Task: estimate the r2SCAN ΔSCF on r2SCAN+rVV10 geometries result for a Ti atom (in C9H21O3Ti; bonded to 3 O, and to 2 O of the surface) of reacted Ti(OiPr)4 (split into C9H21O3Ti (on O and Zr) and C3H7O (on Zr)) on clean m-ZrO₂(-111) (coverage 0.56 per nm²) (remark: its lab check passed, but had no case like this; its calibration, in a metal, may not carry over; other products may be lower; less sure, as electrons probably drifted into a level that the hole pulls down; less sure for a transition metal in a compound).
Answer: Ti 2p3/2 core-level binding energy (CLBE, from the surface's pre-adsorption vacuum level, aligned to one measured peak) 462.63 eV

Task: estimate the HSE result for Os substituting for Zn (Os_Zn) in ZnO (zinc(II) oxide) (in its lowest form at each charge) (remark: not checked against measurements).
Answer: hydrostatic strain-induced shift in formation energy for charge state q = +3 at ΔV/V = -1.5%, with E_F at the valence band maximum 239 meV, hydrostatic strain-induced shift in formation energy for charge state q = +3 at ΔV/V = +1.5%, with E_F at the valence band maximum -240 meV, change in defect formation energy at -2% biaxial strain in the (001) plane for charge state +3, with the Fermi level at the VBM 493 meV, change in defect formation energy at +2% biaxial strain in the (001) plane for charge state +3, with the Fermi level at the VBM -554 meV, formation enthalpy change of the defect in charge state +3 with uniaxial loading along [100] to -1% strain, preferred orientation, Fermi energy at the valence-band edge 121 meV and formation enthalpy change of the defect in charge state +3 with uniaxial loading along [100] to +1% strain, preferred orientation, Fermi energy at the valence-band edge -28 meV